Calculations on nitrogen dioxide (NO<sub>2</sub>) (P-1) (at 4 GPa) with HSE06+D3 yield a lattice constant a of 3.775 Å, a lattice constant b of 3.736 Å, a lattice constant c of 4.878 Å, a density of 2.329 g/cm³, a mean distance to the nearest neighbour of 1.187 Å and a shortest distance from O to its first shell of neighbours of 1.186 Å. In experiments on NO2 (solid, Im-3) at ambient pressure, the density is 1.979 g/cm³ (78 K).
Calculations on NaRhSe2 (R-3m) (on the lattice of NaRhS2) with r²SCAN (remark: doubtful) yield a mean electronic relative permittivity of 11.90 and a long-wavelength refractive index (mean over directions) of 3.450.
With r²SCAN+D3(BJ)-ATM, we obtain for Ba<sub>4</sub>Ge<sub>2</sub>SeS<sub>7</sub> (P1) a calculated band gap of 2.66 eV.
With r²SCAN, we obtain for L12 Ni<sub>3</sub>Ge (-4.5% biaxial strain in the (111) plane, other dimensions held) a mean distance to the nearest neighbour of 2.386 Å, a shortest distance from Ni to its first shell of neighbours of 2.386 Å and a longest distance from Ni to its first shell of neighbours of 2.461 Å.
With AM05, we obtain for Mg<sub>4</sub>RhCu (I422) (remark: doubtful: it includes the strain energy of another functional's geometry) a formation energy of -0.21 eV per atom.
Calculations on Be<sub>2</sub>Hg<sub>2</sub>ZnS<sub>5</sub> (I-4m2) (-3.6% uniaxial strain along [110], other dimensions held) with DD-PBE0 yield a calculated band gap of 2.05 eV.
With PET-OMAD-S (machine-learned potential), we obtain for RuPt<sub>2</sub>Al<sub>4</sub> (R-3m) (-2% uniaxial strain along [0001]) (remark: without LO-TO splitting) a highest zone-center phonon of 373 cm⁻¹.
With PET-MAD-S 1.6 (machine-learned potential), we obtain for CGe<sub>2</sub>Pb<sub>2</sub>Si<sub>3</sub> (C2) a volume of 21.9 Å³ per atom.
Calculations on InGa<sub>4</sub>AlN<sub>6</sub> (P3m1) with PBEsol (remark: without LO-TO splitting) yield a highest zone-center phonon of 760 cm⁻¹.
Calculations on KIrS<sub>2</sub> (P-3m1) with optB88-vdW (remark: without LO-TO splitting) yield a highest zone-center phonon of 338 cm⁻¹.
With HSE06, we obtain for Zn7Se2Te5 (R3m) a calculated band gap of 1.50 eV.
With HSE06, we obtain for Cd<sub>2</sub>SiGeP<sub>2</sub>Bi<sub>2</sub> (C2) an energy of mixing from CdGePBi and CdSiPBi in the I212121 structure of 0.333 meV/atom.
Calculations on Tl4SbBi3 (P-43m) with rSCAN yield a formation energy of 0.14 eV per atom.
With rVV10, we obtain for Pt<sub>3</sub>Pd<sub>6</sub>TlCd<sub>2</sub> (C2/m) a density of states within about 0.4 eV of the Fermi level of 0.834 states/eV per atom.
With r²SCAN, we obtain for HfTi3C2N2 (P4/mmm) a volume of 10.4 Å³ per atom.
Calculations on Mg<sub>2</sub>ScCu<sub>3</sub> (P4/mmm) (on the lattice of Mg2ScPd3) with LDA yield a density of states within about 0.2 eV of the Fermi level of 0.430 states/eV per atom.
Calculations on Mg<sub>2</sub>Sn<sub>3</sub> (R-3m) (on the lattice of Mg2In3) with HSE06 (remark: without LO-TO splitting) yield a highest zone-center phonon of 252 cm⁻¹.
Calculations on Co<sub>2</sub>FeZn (P4/mmm) with r²SCAN (remark: without LO-TO splitting) yield a highest zone-center phonon of 299 cm⁻¹.
With HSE06, we obtain for Pt<sub>5</sub>Ge (C2/m) a calculated band gap of 0.00 eV.
With LDA (VWN), we obtain for Fe<sub>3</sub>Co<sub>4</sub>Ge (P4/mmm) a magnetic moment of 1.78 μB per atom.
Calculations on CsNaS (P4<sub>2</sub>/mmc) with PET-OMAD-S (machine-learned potential) yield a formation energy of -0.88 eV per atom.
Calculations on Ba<sub>2</sub>MnTeO<sub>6</sub> (Fm-3m) (-1.5% biaxial strain in the (001) plane) with HSE06 (remark: not the ground state) yield a calculated band gap of 2.10 eV.
Calculations on Sc<sub>4</sub>BiSb<sub>3</sub>S<sub>4</sub> (I4mm) with PET-OMat-S (machine-learned potential) yield a volume of 23.1 Å³ per atom.
With PBEsol, we obtain for Au2AgGa (P4/mmm) (on the lattice of Pd2AgGa) a resistivity from phonons at 300 K (in the basal plane) of 5.329 μΩ cm, a resistivity from phonons at 300 K (along c) of 6.195 μΩ cm, an electron-phonon coupling constant λ of 0.346 and an electrons' mean free path at 300 K of 15.90 nm.